Simulation summary

When VWNbTaS8 (Pmm2) is calculated with SOGGA (remark: doubtful), the spin polarization around the Fermi energy is -5.98 %.
We ran r²SCAN on Zn substituting for Ga in CrCo2Ga (Fm-3m) (1 in 8) and found that its spin polarization around the Fermi energy is 50.81 %, its net spin magnetic moment per cell is 24.21 μ_B and its maximum spin magnetic moment on a single atom is 1.651 μ_B.
When Ag6Co2TiZr7 (I4mm) is calculated with r²SCAN (remark: doubtful: the cells may be in different spin or electronic states, so their differences needn't come from the stated change), the spin polarization around the Fermi energy is 3.99 % and the alloy formation enthalpy from the P4/mmm parent compounds Ti4CoAg3 and Zr4CoAg3 is -0.344 meV per atom.
We ran r²SCAN on neutral Al_Ti in Al4Co5Ti (P4/mmm) (40 atoms per supercell) (remark: doubtful) and found that its spin polarization around the Fermi energy is 38.09 %.
We ran vdW-DF on an InCoIrSc(110) slab (F-43m) (4.4 Å slab) and found that its spin polarization around the Fermi energy is -49.74 % and its maximum spin magnetic moment on a single atom is 0.855 μ_B.
When Al_In in InNi2U2 (P4/mbm) (1 of 6 replaced) is calculated with LDA (remark: doubtful: the average over energy may be far from the value at the Fermi level itself, and can even change the other way), the spin polarization around the Fermi energy is 47.30 %.
When an Au3Mn(100) slab (I4/mmm) (8.0 Å slab) is calculated with HSE06, the spin polarization around the Fermi energy is -32.44 % and the maximum spin magnetic moment on a single atom is 4.637 μ_B.
When the (0001) surface of VSn2 (P6222) (4.9 Å film) is calculated with r²SCAN, the spin polarization around the Fermi energy is 25.47 % and the maximum spin magnetic moment on a single atom is 3.030 μ_B.
We ran r²SCAN on Ga2Pt4FeMn (P4/mmm) and found that its spin polarization around the Fermi energy is -44.06 % and its maximum spin magnetic moment on a single atom is 4.038 μ_B.
When Br_Te (6-fold site) in a sheet of GdTe3 (1 of 24 replaced) is calculated with HSE06 (remark: doubtful), the spin polarization around the Fermi energy is 3.77 %.
We ran PBEsol on Mn substituting for Ti in orthorhombic LaTiO3 (Pnma) (1 in 8) and found that its spin polarization around the Fermi energy is -12.12 %, its net spin magnetic moment per cell is 3.129 μ_B and its maximum spin magnetic moment on a single atom is 3.873 μ_B.
We ran PBEsol on a neutral Mn-on-Hf antisite in HfTiMn4 (F-43m) (24-atom cell) and found that its spin polarization around the Fermi energy is 6.86 %.
We ran HSE06 on MoRu5Co (P3m1) (remark: doubtful: the cells may be in different spin or electronic states, so their differences needn't come from the stated change) and found that its spin polarization around the Fermi energy is 4.47 %.
We ran r2SCAN+rVV10 on Fe_Ni in Zn3Ni2Ca (P6/mmm) (1 of 12 replaced) and found that its spin polarization around the Fermi energy is -2.88 %, its net spin magnetic moment per cell is 1.704 μ_B and its maximum spin magnetic moment on a single atom is 2.618 μ_B.
When the (10-10) surface of Mg2FeGa3 (P63/mmc) (4.5 Å film) is calculated with PBEsol (remark: doubtful), the spin polarization around the Fermi energy is -22.92 %.
We ran HSE06 on a full-Heusler InCu2Mn(110) slab (8.6 Å slab) (remark: doubtful) and found that its spin polarization around the Fermi energy is -29.60 %.
We ran HSE06 on RuNi2Pt2Pd (I-4m2) and found that its spin polarization around the Fermi energy is -20.67 % and its maximum spin magnetic moment on a single atom is 1.867 μ_B.
We ran HSE12s on a (100) film of Ti2In5 (about 10 Å thick, with Zn for the outermost In) and found that its spin polarization around the Fermi energy is -14.51 % and its maximum spin magnetic moment on a single atom is 1.563 μ_B.
We ran HSE06 on a Ga3CoZr2(10-10) slab (P63/mmc) (4.5 Å slab) (remark: doubtful) and found that its spin polarization around the Fermi energy is -20.64 %.
When Mn substituting for Sn in D019 Ti3Sn (P63/mmc) (25% Mn) is calculated with HSE06, the spin polarization around the Fermi energy is 17.11 %, the net spin magnetic moment per cell is 2.943 μ_B and the maximum spin magnetic moment on a single atom is 4.378 μ_B.
When neutral In_i in TiMnInS3 (Cmcm) (36 atoms per supercell) is calculated with BEEF-vdW (remark: not the ground state; doubtful: the cells may be in different spin or electronic states, so their differences needn't come from the stated change), the spin polarization around the Fermi energy is -22.14 % and the net spin magnetic moment per cell is 10.28 μ_B.
We ran HSE06 on neutral V_O (next to 2 Bi) in Bi3FeBa4O12 (Im-3m) (40 atoms per supercell) (remark: doubtful) and found that its spin polarization around the Fermi energy is 12.88 % and its net spin magnetic moment per cell is 9.235 μ_B.
When a GaNiAg2F8(010) slab (Cmmm) (3.7 Å slab) is calculated with r²SCAN (remark: doubtful), the spin polarization around the Fermi energy is 50.83 %.
When a neutral Ba vacancy in BaIr (R-3m) (28-atom cell) is calculated with r2SCAN+rVV10, the spin polarization around the Fermi energy is -12.52 % and the maximum spin magnetic moment on a single atom is 0.634 μ_B.
We ran PBEsol on Cu_Ni (site 4 of 5) in Ni14MoGe (P4/mmm) (1 of 28 replaced) (remark: doubtful: the average over energy may be far from the value at the Fermi level itself, and can even change the other way) and found that its spin polarization around the Fermi energy is -22.49 %.
We ran r²SCAN on Hg_Ag in IrAg2F6 (P-31m) (1 of 6 replaced) and found that its spin polarization around the Fermi energy is -67.46 %, its net spin magnetic moment per cell is 2 μ_B and its maximum spin magnetic moment on a single atom is 0.376 μ_B.
We ran PBEsol on an InPt2Gd(10-10) slab (P63/mmc) (3.9 Å slab) (remark: doubtful) and found that its spin polarization around the Fermi energy is -36.93 %.
When an Al2CeGe2(11-20) slab (P-3m1) (8.5 Å slab) is calculated with r²SCAN (remark: doubtful), the spin polarization around the Fermi energy is 36.56 %.
We ran r²SCAN on a (100) film of Ir3Co (about 8 Å thick, with Fe for the outermost Co) (remark: doubtful) and found that its spin polarization around the Fermi energy is -6.70 %.
When a Pd2PtFe3(110) slab (Pmmm) (6.5 Å slab) is calculated with HSE06 (remark: doubtful), the spin polarization around the Fermi energy is -31.13 %.
When CoSeBr (Pmmn) is calculated with rVV10 (remark: doubtful), the spin polarization around the Fermi energy is 3.56 %.
We ran PBEsol on a Mn2Sc2CSi2(100) slab (I4/mmm) (3.8 Å slab) (remark: doubtful) and found that its spin polarization around the Fermi energy is -57.48 %.